First-principles data

According to DFT-PBEsol, Pt_3/TiN(100) (clean surface) (lowest form found, unreacted with the surface) (remark: the same calculation in r2SCAN+rVV10 missed its lab check; the program warned about an electronic state) has an average energy per atom needed to remove all atoms of the cluster from the surface to vacuum as free atoms of 5.15 eV.
According to r2SCAN+rVV10 in VASP, a 4-atom Pd cluster on single-layer hexagonal BN (lowest form found, unreacted with the surface) (remark: this method missed its lab check) has an average energy per atom needed to remove all atoms of the cluster from the surface to vacuum as free atoms of 2.33 eV.
At the rev-vdW-DF2 level, In6 cluster on freestanding monolayer MoS<sub>2</sub> with one in 16 top S atoms missing (lowest form found, unreacted with the surface) (remark: the same calculation in r2SCAN+rVV10 missed its lab check; a larger cell may hold a lower, longer shape; the flat form isn't level) shows an average energy per atom needed to remove all atoms of the cluster from the surface to vacuum as free atoms of 2.11 eV.
At the DFT-PBEsol level, Sn_5/MgO(100) (clean surface) (lowest form found, unreacted with the surface) (remark: the same calculation in r2SCAN+rVV10 missed its lab check; the program warned about an electronic state) shows an average energy per atom needed to remove all atoms of the cluster from the surface to vacuum as free atoms of 2.92 eV.
At the HSE06+D3(BJ)//r2SCAN+rVV10 level, the Ru_4 cluster on α-cristobalite SiO<sub>2</sub>(101) (4.9 NH<sub>2</sub>/nm²) (lowest form found, unreacted with the surface) (remark: the same calculation in r2SCAN+rVV10 missed its lab check; may include a change of the surface itself; the surface is metastable, as it has a lower form; the flat form isn't level) shows an average energy per atom needed to remove all atoms of the cluster from the surface to vacuum as free atoms of 2.63 eV and an E_2 + E_2 − E<sub>N</sub> (adsorbed clusters, N the total number of atoms) of 1.72 eV.
According to DFT-PBEsol, Ru(0001)-supported Nb2 cluster (lowest form found, unreacted with the surface) (remark: the same calculation in r2SCAN+rVV10 missed its lab check; the program warned about an electronic state) has an average energy per atom needed to remove all atoms of the cluster from the surface to vacuum as free atoms of 7.57 eV.
According to DFT-PBEsol, Cu(100)-supported Sn2 cluster (lowest form found, unreacted with the surface) (remark: the same calculation in r2SCAN+rVV10 missed its lab check; the program warned about an electronic state) has an average energy per atom needed to remove all atoms of the cluster from the surface to vacuum as free atoms of 4.20 eV.
At the HSE06+D3(BJ)//r2SCAN+rVV10 level, a 4-atom Bi cluster on Si(100)-(2×1):H with one H on each dimer atom (lowest form found, unreacted with the surface) (remark: the same calculation in r2SCAN+rVV10 missed its lab check) shows an average energy per atom needed to remove all atoms of the cluster from the surface to vacuum as free atoms of 2.28 eV and an E_2 + E_2 − E<sub>N</sub> (adsorbed clusters, N the total number of atoms) of 3.30 eV.
According to HSE06+D3(BJ)//r2SCAN+rVV10, a 2-atom Mo cluster on bare Si0.5Ge0.5(100), with buckled dimers (p(2×2)) (lowest form found, unreacted with the surface) (remark: the same calculation in r2SCAN+rVV10 missed its lab check; an atom lies within the surface; rests on an intact structure that is metastable against reacting with the surface; the program warned about an electronic state) has an average energy per atom needed to remove all atoms of the cluster from the surface to vacuum as free atoms of 4.21 eV.
According to HSE06+D3(BJ)//r2SCAN+rVV10, a 6-atom Cu cluster on Ge(100)-(2×1):H with one H on each dimer atom (lowest form found, unreacted with the surface) (remark: the same calculation in r2SCAN+rVV10 missed its lab check; a larger cell may hold a lower, longer shape; rests on an intact structure that is metastable against reacting with the surface; the program warned about an electronic state) has an average energy per atom needed to remove all atoms of the cluster from the surface to vacuum as free atoms of 2.34 eV and an E_4 + E_2 − E<sub>N</sub> (adsorbed clusters, N the total number of atoms) of 1.21 eV.
According to DFT-PBEsol, Pt_3/α-Al<sub>2</sub>O<sub>3</sub>(0001) (clean surface) (lowest form found, unreacted with the surface) (remark: the same calculation in r2SCAN+rVV10 missed its lab check; the program warned about an electronic state; the flat form isn't level) has an average energy per atom needed to remove all atoms of the cluster from the surface to vacuum as free atoms of 4.07 eV.
At the DFT-PBEsol level, a 4-atom platinum cluster on the bare (0001) face of β-Si<sub>3</sub>N<sub>4</sub> (lowest form found, unreacted with the surface) (remark: the same calculation in r2SCAN+rVV10 missed its lab check; the program warned about an electronic state; the surface is metastable, as it has a lower form) shows an average energy per atom needed to remove all atoms of the cluster from the surface to vacuum as free atoms of 6.01 eV.
At the DFT-PBEsol level, Mo(110)-supported Sn6 cluster (lowest form found, unreacted with the surface) (remark: the same calculation in r2SCAN+rVV10 missed its lab check; a larger cell may hold a lower, longer shape; the program warned about an electronic state) shows an average energy per atom needed to remove all atoms of the cluster from the surface to vacuum as free atoms of 4.82 eV.
According to DFT-PBEsol, a 6-atom Sn cluster on monolayer WSe2 (lowest form found, unreacted with the surface) (remark: the same calculation in r2SCAN+rVV10 missed its lab check; the program warned about an electronic state) has an average energy per atom needed to remove all atoms of the cluster from the surface to vacuum as free atoms of 2.96 eV.
According to rev-vdW-DF2, tin cluster (n = 5) on a graphene support (lowest form found, unreacted with the surface) (remark: the same calculation in r2SCAN+rVV10 missed its lab check; the program warned about an electronic state) has an average energy per atom needed to remove all atoms of the cluster from the surface to vacuum as free atoms of 2.58 eV.
According to DFT-PBEsol, Ta(110)-supported Sn4 cluster (lowest form found, unreacted with the surface) (remark: the same calculation in r2SCAN+rVV10 missed its lab check; the program warned about an electronic state) has an average energy per atom needed to remove all atoms of the cluster from the surface to vacuum as free atoms of 4.71 eV.